Calculated properties

Calculations on a-Ge–As–Se (25 at.% Ge, 9 at.% As and 66 at.% Se) with HSE06 (remark: a learned potential made the glass) yield a calculated E_gap (excl. tail states) of 2.31 eV.
With r2SCAN with HSE06's shift, we obtain for a-Si-B-Y-O-N (cation ratio Si:B:Y = 77:14:9, N/(N+O) = 0.47) (remark: a learned potential made the glass) a calculated Tauc gap energy E_T of 4.89 eV and a refractive index at 633 nm of 1.788.
Calculations on a-Ge–As–Se (11.5 at.% Ge, 24 at.% As and 64.5 at.% Se) with HSE06 (remark: a learned potential made the glass) yield a calculated E_gap (excl. tail states) of 2.23 eV.
With r2SCAN+rVV10, we obtain for a-TiPbOx (Ti:Pb = 51:49) (remark: a learned potential made the glass) a gravimetric density of 6.557 g/cm^3, an E-modulus of 57.6 GPa, an average cation coordination number of 5.34, an average nearest-neighbor bond length of 2.197 Å and a formation energy E_f of -2.52 eV atom⁻¹.